Task: estimate the DFT (r2SCAN) result for an extra Li atom in amorphous Ta50Si20N30 (relaxed from the largest voids, mean over sites) (remark: a learned potential made the glass).
Answer: Li Bader charge at the local minimum 0.83 e, atomic volume of Li at its relaxed site from Bader analysis 2.8 Å^3, magnetic moment of Li at rest (not at a saddle point) 0.0 μ_B and shortest interatomic distance from Li after relaxation 2.02 Å

Q: What does DFT (r2SCAN) give for an added lithium atom in amorphous silicon oxycarbide with 9% C and no H (defect charge +1, ensemble average over cells) (remark: the glass is a bond-switching model)?
A: The atoms-in-molecules charge of Li at the migration TS is 0.95 e, the total magnetisation at the diffusion saddle point is 0 μ_B, the nearest-neighbour distance of Li at the migration saddle point is 1.95 Å and the glass strain energy at the top of the migration barrier is 0.40 eV.

Task: estimate the r2SCAN+rVV10 result for Li adatom on free-standing h-BN monolayer with one 90°-rotated bond (Stone-Wales defect) (adatom binding site reached from the lower side) (remark: the atom heals the defect).
Answer: Bader charge on the Li atom 0.11 e, Hirshfeld magnetic moment of Li 0.82 μ_B, net magnetic moment (spin) 1 μ_B, r_min(Li–N) 3.47 Å and r_min(Li–B) 3.69 Å

Task: estimate the r2SCAN+rVV10 result for one Li atom on suspended single-layer 1H-MoTe2 with one O substituting for Te on the upper side (adsorption from the upper side, relaxed).
Answer: Bader charge on the Li atom 0.91 e, Hirshfeld magnetic moment of Li 0.01 μ_B, net magnetic moment (spin) 1 μ_B, r_min(Li–O) 1.81 Å and r_min(Li–Mo) 2.85 Å

Task: estimate the rev-vdW-DF2 result for one lithium atom on free-standing monolayer 1H-TaS2 with one tantalum vacancy (at its adsorption site).
Answer: Bader charge on the Li atom 0.88 e, Hirshfeld magnetic moment of Li 0.00 μ_B, net magnetic moment (spin) 0 μ_B and r_min(Li–S) 2.29 Å

Task: estimate the DFT (r2SCAN) result for one excess Li atom in organosilicate low-k dielectric (SiCOH) with 1/4 of bridges as CH2 (defect charge +1, ensemble average over cells) (remark: the glass is a bond-switching model).
Answer: atoms-in-molecules charge of Li at the migration TS 0.93 e, total magnetisation at the diffusion saddle point 0 μ_B, nearest-neighbour distance of Li at the migration saddle point 2.03 Å and glass strain energy at the top of the migration barrier 0.53 eV

Q: What does DFT (r2SCAN) give for an added lithium atom in borosilicate glass with B:Si = 4:15 (q = +1, average of the lowest-energy sites of the cells) (remark: the glass is a bond-switching model)?
A: The Bader charge on the Li atom is 0.92 e and the net magnetic moment (spin) is 0 μ_B.

Task: estimate the DFT (r2SCAN) result for (111) cleavage with Li replacing Rh atoms at the fracture plane in elemental rhodium (Fm-3m, #225) (4.0 Li atoms/nm² (1 per 4 primitive in-plane cells), charge-neutral supercell, cleavage plane between atomic layers 2.19 Å apart, Li in the crystal prior to cleavage).
Answer: Bader charge on Li 0.85 e, shortest lithium-rhodium distance 2.677 Å and length increase ΔL perpendicular to the sheet -0.02 Å

Task: estimate the DFT (r2SCAN) result for the lithium–aluminum complex (LiZn–AlGa) in indium gallium zinc oxide (P2/m, #10) (Ga and Zn ordered in rows, charge -1, atom: Li with 5 O at 1.95 to 2.47 Å, part of the defect).
Answer: net Bader charge on Li in the ground state 0.86 e

Task: estimate the DFT (r2SCAN) result for Li on Ru's site at the I1 stacking fault on (0001) in Ru (P63/mmc).
Answer: Bader charge of Li at the site nearest the fault plane 0.84 e, shortest interatomic distance from Li at the site adjacent to the fault plane (closest site) 2.674 Å, Q_Bader(Li), far from the fault 0.83 e, Li nearest-neighbour distance far from the fault plane 2.647 Å and ΔV_rel at a site remote from the fault plane -1.2 Å^3

Task: estimate the r2SCAN+rVV10 result for one Li atom on suspended single-layer 1H-MoSe2 with two adjacent Se2 double vacancies, each an empty column (at its adsorption site).
Answer: Bader charge on the Li atom 0.90 e, Hirshfeld magnetic moment of Li 0.00 μ_B, net magnetic moment (spin) 1 μ_B, r_min(Li–Se) 2.50 Å and r_min(Li–Mo) 2.92 Å

Task: estimate the DFT (r2SCAN) result for a substitutional lithium atom (LiIr) in iridium (Fm-3m, #225).
Answer: Bader charge on Li 0.85 e, Li magnetic moment 0.0 μ_B, relaxation volume ΔV_rel -2.6 Å^3 and shortest lithium-iridium distance 2.70 Å

Q: What does DFT (r2SCAN) give for Li on Al's site in TiAl3 (I4/mmm) (the lowest of the inequivalent sites)?
A: The Bader charge on Li is 0.83 e, the Li magnetic moment is 0.0 μ_B, the relaxation volume ΔV_rel is 1.3 Å^3, the shortest lithium-titanium distance is 2.77 Å and the shortest lithium-aluminum distance is 2.84 Å.

Task: estimate the DFT (r2SCAN) result for substitutional Li on the Ag site at the maximum of the generalized stacking fault energy (GSFE) curve for 1/6[11-2] slip on the (111) plane in metallic silver (Fm-3m, #225).
Answer: Bader charge of Li at the site nearest the fault plane 0.87 e, shortest interatomic distance from Li at the site adjacent to the fault plane (closest site) 2.81 Å, Q_Bader(Li), far from the fault 0.87 e, Li nearest-neighbour distance far from the fault plane 2.884 Å and ΔV_rel at a site remote from the fault plane -2.4 Å^3

Task: estimate the r2SCAN+rVV10 result for single Li atom on suspended 1H-MoS2 monolayer with a 21.8° 5-7 tilt grain boundary having Mo-Mo bonds (at its adsorption site).
Answer: Bader charge on the Li atom 0.90 e, Hirshfeld magnetic moment of Li 0.00 μ_B, net magnetic moment (spin) 1 μ_B, r_min(Li–S) 2.44 Å and r_min(Li–Mo) 2.99 Å

Task: estimate the r2SCAN+rVV10 result for one Li atom on free-standing graphene with a trivacancy (where it lands).
Answer: Bader charge on the Li atom 0.90 e, Hirshfeld magnetic moment of Li 0.00 μ_B, net magnetic moment (spin) 0 μ_B and r_min(Li–C) 2.01 Å

Task: estimate the DFT (r2SCAN) result for interstitial Li in amorphous ZnSnO3 (defect charge +1, ensemble average over cells) (remark: a learned potential made the glass).
Answer: atoms-in-molecules charge of Li at the migration TS 0.89 e, total magnetisation at the diffusion saddle point 0 μ_B, nearest-neighbour distance of Li at the migration saddle point 1.77 Å and glass strain energy at the top of the migration barrier 1.31 eV

Q: What does DFT (r2SCAN) give for Li migration by the vacancy mechanism in WSi2 (I4/mmm) (on Si's site, paired with a vacancy of Si)?
A: The Bader atomic charge of lithium in the transition-state configuration is 0.82 e, the magnetic moment of Li at the transition state is 0.0 μ_B, the relaxation volume at the saddle point is 0.7 Å^3, the nearest lithium-silicon distance at the transition state is 2.42 Å and the nearest lithium-tungsten distance at the transition state is 2.64 Å.